Calculated properties

crystal & space group & system & functional & result \\
\hline
orthorhombic MgHf$_2$O$_5$ & Cmcm & +0.5% (010) biaxial strain & DFT-PBEsol & longest distance from Hf to its first shell of neighbours 2.222 Å; strain normal to the (010) plane -0.401 % \\
HfZrO4 & P21/m & -1% biaxial strain in the (001) plane & DFT-PBEsol & longest distance from Hf to its first shell of neighbours 2.073 Å; strain normal to the (001) plane 0.800 % \\
orthorhombic HfSiO$_4$ & Fmmm & - & DFT-PBEsol & longest distance from Hf to its first shell of neighbours 1.937 Å \\
CaAl2HfO6 & Imm2 & - & DFT-PBEsol & longest distance from Hf to its first shell of neighbours 2.098 Å \\